## La₃Cu₃Sb₄ [R3̄m]
HSE results
calculated band-gap energy: 0.00 eV

## Y₂W₃O₁₂ (yttrium tungstate) [R3̄c]
HSE results
calculated band-gap energy: 6.17 eV

## SiTeO₅ [C2/c]
HSE results
calculated band-gap energy: 4.21 eV

## MoO₃ (molybdic oxide) [P2₁]
HSE results
calculated band-gap energy: 3.22 eV
observed: MoO3 (Pnma): band gap = 2.9 eV